DFT results

Q: What does RPBE//rev-vdW-DF2 give for the reaction SiFI* → SiF* + I* on Si-terminated tetragonal WSi2(112) (remark: the saddle is mainly another motion than the bond's breaking)?
A: The forward barrier Ea,fwd, referenced to the adsorbed reactant is 0.08 eV.

Q: What does transition-state theory on ωB97M(2)//PBE0-D3(BJ) give for the gas-phase reaction In(OtBu)3 + H2S → In(OtBu)2(SH) + tBuOH (remark: not checked against measurements; the reactants first form a complex; the barrier from the reactants' complex may be much higher)?
A: The log10 k_eff (s⁻¹) per molecule at 100 Pa co-reactant pressure and 200 °C is 6.5, the log10 k_eff (s⁻¹) per molecule at 100 Pa co-reactant pressure and 300 °C is 5.7 and the log10 k_eff (s⁻¹) per molecule at 100 Pa co-reactant pressure and 400 °C is 5.2.

Q: What does PBEsol on r²SCAN geometries give for interstitial H at the coherent twin boundary on (10-12) in Ru (P6₃/mmc, hexagonal) (remark: not checked against measurements)?
A: The E_seg at the most favorable fault site, negative for attraction to the fault is -0.122 eV.

Q: What does HSE06 on r²SCAN geometries give for an excess Mo atom dissolved in P-doped SiO2 glass with P:Si of 1:8 (+3 charge state, Fermi level at the middle of the gap, averaged over supercells using the most stable site in each) (remark: not checked against measurements; the glass is a bond-switching model)?
A: The dissolution energy with respect to a free Mo atom is 0.43 eV.

Q: What does r²SCAN+rVV10 give for wurtzite-type AlN with zinc substituted on 16.7% and titanium on 16.7% of the cation sites ((0001) film, 0% epitaxial strain, one Al₃₂Zn₈Ti₈N₄₈ SQS supercell, single-domain state)?
A: The clamped-ion piezoelectric stress constant e33 is -0.71 C/m2, the piezoelectric tensor component e33, internal-displacement contribution is 2.32 C/m2 and the clamped-ion C33 is 422 GPa.

Task: estimate the RPBE + transition-state theory with r²SCAN vibrations result for interstitial rhenium in Al1 Re2 (I4/mmm, tetragonal) (remark: the same calculation in r2SCAN missed its lab check on diffusion in compounds; a lower path may exist).
Answer: log10 of the defect diffusion coefficient along the c axis in cm²/s at 300 °C -7.8

Task: estimate the LAK on r²SCAN geometries result for an H atom (neighbours In at 1.84 Å (which has 4 O), In at 2.05 Å (5 O); nearest O at 2.50 and 2.69 Å) at an O vacancy holding two H (charge +2; as one H on metal and a hydroxyl; the missing O was bonded to 3 In; nearest metals In at 2.0 Å, In at 2.2 Å, In at 2.2 Å, Ga at 3.0 Å and Zn at 3.1 Å) in amorphous In-Ga-Zn-O (In:Ga:Zn = 4:2:3) (remark: such values missed their lab check, which had only other elements; a learned potential made the glass).
Answer: ²H quadrupole coupling constant C_Q 0.056 MHz and electric-field-gradient (EFG) asymmetry η 0.29

Q: What does r2SCAN give for N substituting for O in a stack of amorphous Al₂O₃ sandwiched between TiN(001) electrodes (2.1 angstrom from the electrode's outer atomic plane at interface no. 1, bonding partners 3 Al and 1 Ti, 8.6×10¹³ per square centimetre) (remark: one site in one model; includes a wider rearrangement of the stack; only its sign was checked against measurements)?
A: The ΔΦB,n (> 0 when the effective work function increases) is 0.18 eV.

Q: What does PBEsol give for vacancy-assisted diffusion of substitutional silicon on copper sites in Cu (path: the lowest for long-range travel) (remark: a rival form or path lies close; this method missed its lab check)?
A: The lowest eigenvalue of the saddle-point elastic dipole tensor relative to the orientation-averaged ground state (positive for lattice expansion) is -0.8 eV, the second-largest eigenvalue of the migration dipole tensor P_sad − ⟨Pgs⟩, ground state averaged over its orientations, positive sign for dilation is 0.8 eV and the max. principal value of the migration dipole tensor, transition state minus orientational average of the ground state (> 0 for expansion) is 5.5 eV.

Task: estimate the PBEsol result for a rutile TiO₂/SiO₂ (100) superlattice (stress-free stack of alternating 7- and 1-cation-plane slabs, P2/m, ideal rutile coordinate system, evaluated for one domain at 0 K and constant strain) (remark: the same calculation in r2SCAN+rVV10 missed its lab check; undoped rutile TiO2 comes out much too soft).
Answer: lowest principal static dielectric constant 70.6, second-largest principal static dielectric constant 115 and highest principal value of the static permittivity tensor 336

Q: What does rev-vdW-DF2 give for *NBN → *BN + *N over Mo(110)?
A: The breaking N-B bond distance at the TS is 2.25 angstrom, the modulus of the imaginary harmonic frequency of the transition structure on a rigid slab is 88 1/cm, the net QTAIM charge on the adsorbate in the transition state is -2.17 e and the ZPE correction to Ea,fwd is -0.06 eV.

Q: What does DD-r²SCAN give for Al on C's site next to B on C's site in C (Fd-3m) (in its lowest form at each charge)?
A: The relaxation volume of the defect with charge +1, electron chemical potential at the VBM is 10.5 Å³, the relaxation volume ΔV_rel of the +1 charge state, Fermi energy at the conduction band edge is 11.3 Å³, the biaxial strain coefficient of the defect formation energy ((001) plane, tensile positive), lowest value over all orientations, charge state +1, Fermi energy at the valence-band edge is -594 meV/%, the upper bound over defect orientations of the formation energy change per unit tensile biaxial strain in the (001) plane, charge +1, Fermi level at VBM is -523 meV/%, the strain sensitivity of the defect formation energy under [110] uniaxial tensile stress, signed minimum over orientations (q = +1, Fermi level at VBM) is -362 meV/% and the maximum strain derivative of the defect formation energy over orientations, uniaxial tension along [110], charge state +1, Fermi level at the VBM is -226 meV/%.

Task: estimate the r²SCAN + transition-state theory with a kT/h prefactor result for a Si dangling bond (backed by three Si, a model of the Pb1 centre) near the interface of SiO₂/Si(001) (model 2) (1.1 Å into the Si from interface 2, total charge 0, reaction: Si-H → H in one of that atom's back bonds) (remark: one path at one site in one model; the bonds that change differ from those named; an end point may not be fully relaxed; more than one step, with one saddle converged; the path dips below its end; the same calculation in HSE06 missed its lab check).
Answer: decadic logarithm of the ZPVE-corrected rate constant of the reverse reaction in s⁻¹ at 125 °C 8.3 and decadic logarithm of the ZPVE-corrected rate constant of the reverse reaction in s⁻¹ at 400 °C 10.4

Q: What does ωB97M-V//ωB97X-D3(BJ) give for the gas-phase reaction HfCp2Cl2 + SiF(OH)(OSiH3)2 → Hf(OSiF(OSiH3)2)CpCl2 + CpH (second reactant: a molecular model of a silanol beside a fluoride; surface modeled: silica)?
A: The Eckart tunnelling factor κ at 100 °C for the highest TS is 2.8, the Eckart tunnelling factor κ at 200 °C for the highest TS is 1.9, the Eckart tunnelling factor κ at 300 °C for the highest TS is 1.5 and the Eckart tunnelling factor κ at 400 °C for the highest TS is 1.4.

Q: What does DD-r²SCAN give for a vacancy–nitrogen defect pair (Va_{O}–N_{O}) in O1 Zn1 (lowest-energy structure taken separately for each charge) (remark: not checked against measurements)?
A: The min eig(Pij), elastic dipole tensor, q = +1, EF − E_VBM = 0 (positive for expansion) is 9.8 eV, the middle eigenvalue of the elastic dipole tensor, charge state +1, EF at the valence band maximum (positive for lattice expansion) is 12.6 eV and the P_max(q = +1, EF = E_VBM), largest eigenvalue of the elastic dipole tensor (positive = expansion) is 13.7 eV.

Q: What does scalar-relativistic CCSD(T) give for the Ca + Zr system (two neutral atoms in free space) (lowest state found, classical two-body scattering using the repulsive portion of V(R), COM collision energy) (remark: not checked against measurements; less sure, as one determinant describes the pair poorly)?
A: The MTCS at 100 eV is 4.21 Å², the MTCS at 300 eV is 2.52 Å² and the MTCS at 1000 eV is 1.29 Å².